Simulation summary

| Compound | Space group | Case | Functional | Remark | Result | expt. |
|---|---|---|---|---|---|---|
| In3AlGaAs5 | Cm | +1% uniaxial strain along [010] | PET-MAD-S 1.6 (machine-learned potential) | - | volume per atom 26.2 Å³ per atom | - |
| Li2InHg | Fm-3m | at 2 GPa | GGA-PBEsol | - | DOS within ~0.2 eV of EF 0.276 states/eV per atom; GH 25.60 GPa; Young's modulus (Voigt–Reuss–Hill average) 65.21 GPa; elastic tensor component C11 62.50 GPa; elastic tensor component C12 40.83 GPa; elastic tensor component C44 44.95 GPa | - |
| LiAu₇O₄ | C2/m, monoclinic | - | GGA-PBE | - | ΔEf -0.20 eV atom⁻¹ | - |
| Al₃Te₄ | Fd-3m, cubic | - | GGA-PBE | without LO-TO splitting | highest phonon wavenumber at q = 0 (without LO–TO splitting) 304 cm^-1 | - |
| RbNaMgF₄ | P4/mmm, tetragonal | - | GGA-PBEsol | - | calculated minimum direct band gap 5.122 eV | - |
| fcc hafnium | - | - | r²SCAN | - | DOS within ~0.2 eV of EF 1.355 states/eV per atom; mean magnitude of the group velocity on the Fermi surface 4.542 10⁵ m/s; GH 48.41 GPa; Young's modulus (Voigt–Reuss–Hill average) 125.7 GPa; elastic tensor component C11 139.8 GPa; elastic tensor component C12 85.81 GPa | Hf (hcp, P63/mmc): shear modulus = 56 GPa, Young's modulus = 141 GPa |
| ordered Sn₀.₂₅Ge₀.₅Si₀.₂₅O₂ | C2/m, monoclinic | - | GGA-PBEsol | - | lowest q = 0 optical phonon frequency ν_opt (minus sign if imaginary) 155.3 cm^-1 | - |
| SrCo₈P₅ | Pmmn, orthorhombic | - | GGA-PBE | - | net magnetic moment μ 0.00 μB/atom | - |